PBEsol gives anatase TiO2 with 4 Ti replaced by Hf in a supercell of 8 formula units (a single unstressed quasi-random cell) (remark: the same calculation in r2SCAN+rVV10 missed its lab check; these methods wrongly put other TiO2 phases below rutile) an E_rel (rutile reference) of -62.5 meV per formula unit. r²SCAN+rVV10 gives Mn2(CO)10 adsorbed on α-cristobalite SiO2(101) with 4.9 single silanols per nm² (coverage 0.61 per nm², intact) a closest H···O hydrogen-bonding contact, surface O-H as donor of 2.04 angstrom and a largest change in d(Mn–C) from the free to the adsorbed molecule of -0.013 angstrom. r2SCAN predicts that the (32-52) twin boundary in WC-type MoP (remark: not checked against measurements) has a work of separation W_sep to relaxed, clean crystal surfaces of 3.28 J/m2 and an ideal brittle fracture energy of the perfect lattice on the GB planes of 4.96 J/m2. HSE06 on r²SCAN geometries predicts that an H atom (neighbours Ga at 1.56 Å (which has 3 O); nearest O at 2.61 and 2.61 Å) at interstitial H (charge -1; as H on metal; nearest metals Ga at 1.6 Å, Zn at 2.6 Å, Zn at 2.9 Å, Zn at 3.0 Å and Zn at 3.0 Å) in amorphous In-Ga-Zn oxide (In:Ga:Zn = 1:1:4) (remark: such values missed their lab check, which had only other elements; a learned potential made the glass; usually not the lowest form at this charge) has a C_Q (e²qQ/h) of ²H of 0.073 MHz and an asymmetry parameter η of the electric field gradient tensor of 0.00. B3LYP-D4/C-PCM predicts that the third transition state in the aqueous cleavage of the Si-N bond of Si(OH)3-N(SiH3)2 (a cluster model of silicon nitride) by HO2⁻ (keeping its O-O bond) (3 further explicit waters, etchant at 1 mol/L, associative path; at this point: Si-N breaks) has an internuclear distance of the scissile Si–N bond to the leaving group of 2.302 angstrom and a magnitude of the imaginary vibrational frequency of 112 cm⁻¹. B2GP-PLYP-D3(BJ)//ωB97X-D3(BJ) predicts that the gas-phase dissociation AlMePh → AlMe + Ph (remark: not checked against measurements) has a BDE at 0 K of 2.42 eV. rev-vdW-DF2//r²SCAN+rVV10 gives the reaction H* + H* → H2(g) (recombinative desorption) at neighbouring atoms of two dimers in one row (Si-H and Si-H) on H/Si(001)-(2×1) with one subsurface P atom under the active site (2.36 nm² slab cell) (remark: r2SCAN+rVV10 missed its lab check on barriers) an Ea of 1.55 eV and a backward barrier from the adsorbed products of 0.48 eV. r²SCAN+rVV10 gives one Fe atom on free-standing graphene with a six-atom hole (one ring) whose 6 rim atoms each carry one F (where it lands) (remark: this method missed its lab check) an atom-to-midplane distance of the sheet of 1.90 angstrom.